According to PBEsol ΔSCF on HSE06 geometries, an O atom (bonded to 3 Hf at 2.10 to 2.14 Å; 3.4 Å from the defect's centre; 2.3 Å into the amorphous HfO2 from the interface) at a Si dangling bond (backed by three Si) with P in place of the Si (charge 0; 0.5 Å into the Si from the interface) in a stack of (001)Si/HfO2 structure (remark: atoms' shifts narrowly missed their lab check; one small model of the interface) has an oxygen 1s binding energy minus its average over the interior of the amorphous HfO2 lacking the defect of -0.11 eV, an oxygen 1s chemical shift excluding final-state screening, referred to the average photoemission line inside the amorphous HfO2 film without the defect of 0.04 eV and a screening contribution to the O 1s binding-energy shift with respect to the average inside the a-HfO2 without the defect of -0.15 eV.
According to rev-vdW-DF2, the band of the O-H stretch of weakly hydrogen-bonded OH bonded to Si (the lower in wavenumber of 2 such; one mode per cell) at the reacting site before the step Hf-O-H* + ZrCl4 → Hf-O-ZrCl3* + HCl (earlier: HfCl4 binds at O-H and loses Cl as HCl, then H2O replaces the grafted group's Cl with OH, releasing HCl (three times)) on OH-terminated α-cristobalite SiO2(101) with 4.9 single Si-OH groups per nm² (cell area 1.6 nm²) (remark: such values missed their lab check in r2SCAN+rVV10) has an ω_harm of 3530 cm⁻¹.
According to ωB97X-D3(BJ), gaseous AlF2Cl⁺ (doublet, cation of: chlorodifluoroaluminium) has an Al–F distance (center to ligand) of 1.606 Å, an interatomic distance d(Al-Cl) of 2.288 Å, a Cl-Al-F bond angle (min.) of 104 deg, a largest ∠Cl–Al–F of 106 deg and a ∠F–Al–F of 150 deg.
At the r2SCAN + spin-orbit coupling + Boltzmann transport level, Pt5AgSi in P4/mmm, no. 123 (remark: the same calculation in r2SCAN missed its lab check) shows a phonon-limited electrical resistivity along a at 295 K of 14.9 μΩ cm, a ρ_c(295 K), phonon-limited of 25.2 μΩ cm and an average electrical resistivity over crystal directions at 295 K, phonon scattering only of 17.2 μΩ cm.
According to ωB97X-D3(BJ), the gas-phase reaction of RhCl(PF3) with H2O giving the oxidative-addition product RhH(OH)Cl(PF3) (remark: a species has a lower, rearranged form) has a ΔS_rxn at 298 K and 1 bar of -152.1 J/(mol K) and a zero-point energy difference (products minus reactants) of 3.4 kJ/mol.
At the RPBE//r2SCAN+rVV10 level, the etch step (*Si)GeH3 + HF(g) + H2O(g) → *SiH + GeH3F(g) + H2O(g) (HF breaking the last Ge-Si back bond, with H2O as the proton's relay) on H-covered Si(111) with one adatom bound to each topmost Si (1.15 nm² surface cell) (remark: r2SCAN+rVV10 missed its lab check on barriers; the saddle covers only part of the step) shows a ΔE‡ relative to the adsorbed reactants of 1.97 eV, an energy of the transition state with respect to the infinitely separated reactants of 1.76 eV and an energy barrier for the back reaction from the adsorbed product complex of 1.89 eV.
At the B2GP-PLYP-D3(BJ)//ωB97X-D3(BJ) level, the electron-impact fragmentation of SnBrI3 gas into the cation SnI3⁺ and the atomic anion Br⁻ (remark: not checked against measurements) shows a thermodynamic threshold (T = 0 K) of 7.25 eV.
At the r2SCAN+rVV10 level, the reaction MoO2(acac)2 → C10H13MoO6* + H* (by C-H scission; MoO2(acac)2 = bis(acetylacetonato)dioxomolybdenum) at a full inhibitor layer of butanethiol (bound by BuSH → C4H9S* + ½ H2; 5.9 per nm²), less one molecule per cell, on bare Mo(110) surface (1.54 nm² supercell) (remark: an unconfirmed saddle) shows a partial charge of the reacting Mo atom at the transition state from Bader analysis of 0.20 e, a partial charge of the reacting C atom at the transition state from Bader analysis of -0.15 e and a partial charge of the reacting H atom at the transition state from Bader analysis of -0.20 e.
At the r2SCAN level, an H atom (neighbours Zn at 1.84 Å (which has 4 O), In at 2.00 Å (4 O); nearest O at 2.60 and 2.72 Å) at an O vacancy holding one H (charge 0; as H on metal; the missing O was bonded to 2 In and 1 Zn; nearest metals In at 2.3 Å, Zn at 2.5 Å, Zn at 2.6 Å, In at 2.7 Å and In at 2.8 Å) in a-In-Zn-O (cation ratio In:Zn = 1:5) (remark: a learned potential made the glass; the structure isn't a minimum in HSE06; this form is never the stable one in HSE06) shows a s-like net spin within the atom's PAW radius of 0.018 electrons.
At the LC-ωPBE-D3(BJ)/SMD//B3LYP-D4 level, the solution-phase oxidation by HO2⁻ of the Si–Si linkage in Si(SiH3)2F–SiH3 (a cluster mimicking silicon, with water as solvent) (1 M etchant, +3 explicit H2O, multi-step oxidation) (remark: this method missed its lab check; rough, as its top isn't a saddle) shows a free energy of activation ΔG_act (25 °C, max. rise from reactants or any prior minimum, even off-path) of 43.5 kJ/mol and a common logarithm of the transition-state theory (TST) rate per bond per second in 1 molar etchant at 25 °C of 5.2.
According to r2SCAN+rVV10, a single Co adatom on Pt(111) has a nearest-neighbor Pt distance at the saddle point of the minimum-barrier hop of 2.37 Å, a height h at the TS of the most favorable hop, above the top atom of the clean surface of 1.81 Å, a Bader charge in the transition state (TS) of the easiest hop of 0.65 e and a size of the adatom's Hirshfeld spin moment at the activated state of the easiest hop of 2.45 Bohr magnetons.
According to r2SCAN-D4//ωB97X-D3(BJ), the gas-phase dissociative electron attachment e⁻ + Et2S → CH3CH2SCH2CH2 + H⁻ (parent molecule: diethyl sulfide) (remark: not checked against measurements) has a thermodynamic threshold (T = 0 K) of 3.34 eV.
According to HSE06 (partly with r2SCAN force constants) + T-matrix and Boltzmann transport, Nb on Si's site in 4H-SiC in P63mc (4H polytype, quasi-cubic (k) Si site, charge +1, no free-carrier scattering, 1e20 defects/cm³) (remark: the same calculation in r2SCAN missed its lab check on dopants that give free carriers; from a small supercell, whose images affect the defect strongly) has a mean inverse phonon lifetime at 2 THz from the defect mass difference alone of 0.46 ns⁻¹, a mean inverse phonon lifetime at 3 THz from the defect mass difference alone of 3.1 ns⁻¹, a mean inverse phonon lifetime at 4 THz from the defect mass difference alone of 16 ns⁻¹, a mean inverse phonon lifetime at 6 THz from the defect mass difference alone of 300 ns⁻¹, a mean inverse phonon lifetime at 8 THz from the defect mass difference alone of 94 ns⁻¹ and a mean inverse phonon lifetime at 12 THz from the defect mass difference alone of 60 ns⁻¹.
According to r2SCAN-D4/SMD//B3LYP-D4, acid hydrolysis of the Sn–O bond in the SnO2 cluster model Sn(OH)3-OSn(OH)3 by aqueous H3O⁺ (2 additional explicit water molecules, 1 M etchant, hydrolysis) (remark: this method missed its lab check; includes the metal's uptake of water; the metal may hold too few waters; forms with a further bridge, which can be much lower, were left out) has a ΔG(separated reactants → reactant complex) at 25 °C of -87.4 kJ/mol, a Gibbs free energy of activation for Sn–O bond cleavage at 25 °C relative to the separated reactants of -31.5 kJ/mol and a relative Gibbs energy of the post-reaction complex (25 °C, separated reactants as zero) of -44.2 kJ/mol.
At the a collision-limit estimate on CCSD(T)//PBE0-D3(BJ) level, the gas-phase reaction SnMe3(NiPr2) → SnMe3 + NiPr2 (remark: not checked against measurements) shows an upper-limit estimate of log10(k_∞ / s⁻¹) at T = 200 °C of -9.7, an upper-limit estimate of log10(k_∞ / s⁻¹) at T = 300 °C of -4.6 and an upper-limit estimate of log10(k_∞ / s⁻¹) at T = 400 °C of -1.0.
At the scalar-relativistic r2SCAN level, the V + Ga system (two neutral atoms in free space) (lowest-energy electronic state found) shows an energy of the highest occupied orbital at an internuclear distance of 0.25 Å of -5.62 eV, an energy of the highest occupied orbital at an internuclear distance of 0.3 Å of -5.89 eV, an energy of the highest occupied orbital at an internuclear distance of 0.35 Å of -5.21 eV, an energy of the highest occupied orbital at an internuclear distance of 0.4 Å of -5.76 eV, an energy of the highest occupied orbital at an internuclear distance of 0.45 Å of -5.03 eV and an energy of the highest occupied orbital at an internuclear distance of 0.5 Å of -3.86 eV.